Formula	Space group	Functional	Result
PdAlS$_{2}$	P2$_{1}$/m, #11	r2SCAN	E$_{form}$ -0.74 eV per atom
IrO$_{3}$	Pnma, #62	r²SCAN+rVV10	current spin polarization along the optimal direction 0.0 %; maximum altermagnetic spin splitting 0.00 eV; mean altermagnetic spin-splitting energy ⟨ΔE⟩ 0.000 eV
NiMnSe$_{2}$	Pna2$_{1}$, #33	r2SCAN	E$_{form}$ -0.56 eV per atom
Cu$_{2}$BeSiS$_{4}$	Pmn2$_{1}$, #31	PBE	V/N 16.9 Å³/atom
AgHCl$_{3}$	Pnma, #62	PBEsol	net spin moment 0.00 μB/atom
NaAl(CO$_{3}$)$_{2}$	P$\bar{3}$1c, #163	r2SCAN	E$_{form}$ -2.08 eV per atom
AgPtF$_{6}$	P$\bar{1}$, #2	HSE06	E$_{form}$ -1.35 eV per atom
NiGaGe	F$\bar{4}$3m, #216	r2SCAN	compression modulus 120 GPa
NiAs-type PtBi	P6$_{3}$/mmc, #194	r2SCAN	E$_{form}$ -0.28 eV per atom
Ni$_{4}$MnO$_{5}$	R$\bar{3}$m, #166	r²SCAN+U	density 6.48 g/cm^3; formation energy ΔE$_{cp}$ relative to the most competing phases 7 meV atom⁻¹
Tl$_{2}$FePdCl$_{6}$	I4/mmm, #139	r²SCAN+U+rVV10	highest magnetic moment on any atom 3.45 μ_B; magnetic polarization J 0.00 T; magnetic energy difference ΔE = E$_{other}$ − E$_{FM}$ (lowest-energy other order) -34 meV per magnetic atom
Li$_{4}$MnCl$_{6}$F	I$\bar{4}$m2, #119	r2SCAN	net spin moment 0.33 μB/atom